Simulation summary

Task: estimate the PBE0-D3(BJ)//ωB97X-D3(BJ) result for the gas-phase dissociative ionization e⁻ + ZrCp2Cl2 → ZrCp2Cl⁺ + Cl + 2 e⁻ (remark: not checked against measurements).
Answer: thermochemical threshold at 0 K 10.40 eV

Task: estimate the ωB97M-V//ωB97X-D3(BJ) result for the gas-phase dissociative ionization e⁻ + SiMe(OMe)2 → Si(OMe)2 + CH3⁺ + 2 e⁻ (remark: not checked against measurements).
Answer: thermochemical threshold at 0 K 11.29 eV

Task: estimate the ωB97M-V//ωB97X-D3(BJ) result for the gas-phase dissociative ionization e⁻ + RhCp(CO)(PF3) → Rh(CO)(PF3)⁺ + Cp + 2 e⁻ (remark: not checked against measurements).
Answer: thermochemical threshold at 0 K 11.35 eV

Task: estimate the ωB97M-V//ωB97X-D3(BJ) result for the gas-phase dissociative electron attachment e⁻ + Pt(acac)2 → Pt(acac) + acac⁻ (acac: acetylacetonato) (remark: not checked against measurements).
Answer: thermochemical threshold at 0 K 2.03 eV

Task: estimate the r²SCAN-D4//ωB97X-D3(BJ) result for dissociative electron ionisation of an isolated SeOF molecule into SeO⁺, atomic fluorine and 2 outgoing electrons (remark: not checked against measurements).
Answer: thermochemical threshold at 0 K 13.62 eV

Task: estimate the ωB97M-V//ωB97X-D3(BJ) result for the CHFI + Br⁺ + 2e⁻ channel in the electron ionization of gas-phase CHFBrI.
Answer: thermochemical threshold at 0 K 14.41 eV

Q: What does PBE0-D3(BJ)//ωB97X-D3(BJ) give for the gas-phase dissociative electron attachment e⁻ + Al(CH2SiMe3)Cl2 → Al(CH2SiMe3)Cl⁻ + Cl (remark: not checked against measurements)?
A: The thermochemical threshold at 0 K is 3.45 eV.

Task: estimate the PBE0-D3(BJ)//ωB97X-D3(BJ) result for dissociative ionization of gaseous RhS by electron impact to form Rh⁺ + S + 2 e⁻ (remark: not checked against measurements; an atom's spin-orbit lowering may be too small).
Answer: thermochemical threshold at 0 K 11.08 eV